Calculated properties

[r²SCAN on r²SCAN+rVV10 geometries] unsupported 8-cation-layer HfO₂ (210) slab cleaved from the antipolar Pbca phase, indexed with a = 10.0 Å, b = 5.2 Å, c = 5.0 Å, coverage of 3 H₂O per 73 Å² on each surface (remark: not checked against measurements; sensitive to the arrangement of H): magnitude of the difference between its faces' vacuum levels = 0.01 eV
[r²SCAN on r²SCAN+rVV10 geometries] a free-standing (111) film of 5 cation layers cut from monoclinic (P21/c) Hf0.5Zr0.5O2, Hf and Zr in alternate planes, with 3 HCl taken up on each face per 49 Å² cell (remark: not checked against measurements; sensitive to the arrangement of H): magnitude of the difference between its faces' vacuum levels = 0.01 eV
[PBEsol on r²SCAN+rVV10 geometries] a free-standing (001) film of 10 cation layers cut from rutile (P42/mnm) GeO2, 2×2 cell, with 8 H2O taken up on each face per 78 Å² cell (remark: not checked against measurements; sensitive to the arrangement of H): magnitude of the difference between its faces' vacuum levels = 0.00 eV